DFT results

hydrogenated amorphous silicon carbonitride (SiCN:H) with 21% H (modelled as Si46N32C26H28), reaction Si-H + H2 → Si-H + H2 of one molecule with one Si-H bond, at one 1.47 Å bond picked for a low transition state, with the attacked Si bonded to 1 H, 2 N and 1 C, and the leaving H to 1 Si / r2SCAN+rVV10 (remark: this method missed its lab check on reaction energies; the glass is a bond-switching model; this glass's gap and easiest reactions may be those of defects; an exchange, so it measures only a rearrangement of the glass) / free energy change of the reaction at 25 °C with the by-product evolved as gas and every gaseous species at 1 bar: 0.00 eV / free energy change of the reaction at 400 °C with the by-product evolved as gas and every gaseous species at 1 bar: 0.00 eV / free energy change of the reaction at 900 °C with the by-product evolved as gas and every gaseous species at 1 bar: 0.00 eV
tungsten carbide WC (P-6m2, no. 187), Be at the W position / optB86b-vdW on r2SCAN geometries (remark: not checked against measurements; may not be converged with the cell's size) / heat of solution of beryllium (references: bulk Be and bulk W): 4.57 eV
Si(100)-(2×1):H with one H bonded to each Si of every dimer, band of the rock of CH3 bonded to C (mixed with the C-C stretch of CH3 bonded to C; the 3rd highest in wavenumber of 5 such; 5 modes per cell) at the reacting site after the step Si-H* + Mo(NtBu)2(NMe2)2 → Si-Mo(NtBu)2(NMe2)* + HNMe2, 1.2 nm² surface cell / rev-vdW-DF2 (remark: not checked against measurements; the product may have lower forms) / IR intensity per cell from the dynamic dipole normal to the surface: 0.1 km/mol
aqueous conversion of [Au(C2H4NO2)2]⁺ (square planar, singlet, ligand bound by 2 amine N and 2 carboxyl O) to [Au(C2H4NO2)(C2H5NO2)(OH)]⁺ (square planar, singlet, ligand bound by 2 amine N and 1 carboxyl O, protonated at carboxyl O), balanced by liquid water; ligand, in any protonation state: glycinate / ωB97M-V/SMD//B3LYP-D4 with no outer waters (remark: not checked against measurements) / standard free energy change ΔG° at 25 °C: 23.4 kJ/mol
α-cristobalite SiO2(101) with 4.9 single silanols per nm², band of the Si-O stretch of OH bonded to Si (one mode per cell) at the reacting site after the step Hf-O-H* + Ti(OMe)4 → Hf-O-Ti(OMe)3* + MeOH (earlier: HfCl4 binds at O-H and loses Cl as HCl, then H2O replaces the grafted group's Cl with OH, releasing HCl (three times)), 1.6 nm² cell / r2SCAN+rVV10 (remark: the product may have lower forms) / average length of the stretching bonds: 1.615 Å / k∥ (Cartesian, interatomic, along the bond): 27.5 eV/Å² / relative contribution of the named vibration to the band: 76 %
low-density a-InGaZnO4 model with ρ = 5.24 g·cm⁻³, O atom (bonded to 1 In and 3 Zn; 2.81 Å from the defect) at an O vacancy with one H 2.1 Å away (charge -1; as H on metal; the missing O was bonded to 2 Ga and 1 Zn; the metals nearest to the vacant site are Ga at 1.4 Å, Ga at 1.4 Å, Zn at 1.9 Å, Ga at 3.8 Å and In at 3.8 Å) / r²SCAN (remark: not checked against measurements; a learned potential made the glass; metals trap two of the electrons, and in HSE06 such forms are almost never as stable as charge +1; without the cell's charged background, about 0.2 eV higher per unit of positive charge; with the core hole its sign may differ) / initial-state ΔBE(O 1s) vs. the O mean in the defect-free film: 0.10 eV / ΔEB(O 1s, initial state) with respect to the same site in the defect-free cell: -0.23 eV
Ge(100)-(2×1), with one F on each dimer atom, etch step (*Ge)2(*GeF)GeF + H(g) → (*Ge)2GeHF + *GeF• (H• breaking the Ge-Ge dimer bond), 1.28 nm² cell / r2SCAN+rVV10 / Δμz per cell (surface with adsorbed products − initial surface, z pointing out of the surface): 0.37 e Å
reaction Al(CH3CH(CH2)CH3)2(Me-amd)* → Al(CH3CH(CH2)CH3)2* + Me-amd* on Al/Cu-terminated θ-CuAl2(101), Me-amd: N,N'-dimethylacetamidinate / RPBE//rev-vdW-DF2 / Ea,app (from the gas-phase reactant): 0.59 eV
breakup of surface-bound RhCl(CO)2 into adsorbed RhCl(CO) and CO fragments on the (211) face of rhodium already carrying 7.5 CH3 per square nanometer, supercell area of 1.07 nm² / harmonic transition-state theory on rev-vdW-DF2 (remark: this method missed its lab check on clean surfaces' barriers; the layer rearranges into a higher form than its reference, and a lower one may exist; may be too fast, as any rise to the separated fragments isn't counted) / log₁₀ of the forward rate constant kf (s⁻¹) at 200 °C: 8.5 / log₁₀ of the forward rate constant kf (s⁻¹) at 300 °C: 9.3 / log₁₀ of the forward rate constant kf (s⁻¹) at 400 °C: 9.9 / log10 of the reactive sticking probability at 300 °C, assuming no blocking by the layer: 0.0
monoclinic HfO2 (P21/c), W on Hf's site next to a vacancy of Hf, net spin 2 μB at charge +2 and 1 μB at charge +1 / HISS (remark: the same atoms are lower as another defect; the pair isn't bound at some charges; the host also self-traps holes; such barriers missed their lab check, and real ones can be far lower) / classical hole capture barrier at charge +1 from the configuration coordinate diagram: 0.00 eV / Eb (Marcus), hole capture, q = +1: 0.00 eV
bare cubic TaN(100), distorted, surface Ta atom (bonded to 4 N, and to N of the adsorbate; 0.5 Å below the adsorbate-free surface's top heavy atom) beside intact adsorbed W(NtBu)2(NMe2)2, coverage 0.65 per nm² / RPBE ΔSCF on r2SCAN+rVV10 geometries (remark: its lab check passed, but had no case like this; the thin slab distorts; the surface is metastable, as it has a lower form; the slab is probably too thin, so it may be 0.4 eV off; at best metastable, as a reacted form is lower; a bond of the surface opens) / Ta 4f7/2 binding energy shift relative to the substrate peak: -0.58 eV
rutile SnO2, S at the O position, N↑ − N↓ equivalent to 0 μB at q = +2 and 1 μB at q = +1, higher-lying local minimum at q = +2 / r²SCAN (remark: one charge is never the lowest (negative U); this method missed its lab check) / E(2+/+) - E_VBM: 0.03 eV / E_CBM - E(2+/+): 1.75 eV
amorphous InGaZnO_x (In/Ga/Zn molar ratio 2/3/1), O atom (neighbours Ga at 1.87 Å (which has 5 O), Ga at 1.92 Å (4 O), Zn at 2.05 Å (5 O); 2.42 Å from the defect) at an O vacancy holding one H (charge -1; as H on metal; the missing O was bonded to 1 In, 2 Ga and 1 Zn; nearest metals Zn at 1.6 Å, Ga at 2.0 Å, Ga at 2.1 Å, In at 2.5 Å and Ga at 2.9 Å) / LAK on r2SCAN geometries (remark: such values missed their lab check; a learned potential made the glass; it may ionize in a larger cell; metals trap two of the electrons, and in HSE06 such forms are almost never as stable as charge +1) / ¹⁷O NMR quadrupolar coupling parameter C_Q: 5.48 MHz / EFG asymmetry parameter η: 0.16
WO3 with an amorphous structure, reaction W-O + H2S → W-SH + H-O of one molecule with one W-O bond, at one 1.7 Å bond picked for a low product, with the attacked W bonded to 4 O, and the leaving O to 1 W / rev-vdW-DF2 on r2SCAN+rVV10 geometries (remark: not checked against measurements; a learned potential made the glass; other bonds change too; its cells are open ones, with large voids; the search is unsure in glasses with a metal) / energy of the molecular precursor state relative to the gas-phase molecule plus the empty glass: -0.30 eV
barium titanium oxide BaTiO3 (P4mm, no. 99), decohesion between adjacent (101) planes, perovskite-type, tetragonal, separated at a 0.05 Å plane spacing with O outermost on both halves / r²SCAN (remark: in r2SCAN the structure is unstable, or nearly so, even before it's strained) / unrelaxed separation energy at an opening displacement of 1.4 Å: 2.641 J m⁻² / unrelaxed separation energy at an opening displacement of 1.9 Å: 3.245 J m⁻² / unrelaxed separation energy at an opening displacement of 2.6 Å: 3.699 J m⁻² / unrelaxed separation energy at an opening displacement of 3.6 Å: 3.934 J m⁻²
InH2Cl···SiH3Cl product complex formed by gas-phase ligand exchange between InHCl2 and SiH4, calculated as a singlet / ωB97X-D3(BJ) / S − S(separated reactants) at 298 K and 1 bar: -122.7 J/(mol K) / q_Hirshfeld (first reactant fragment): -0.06 e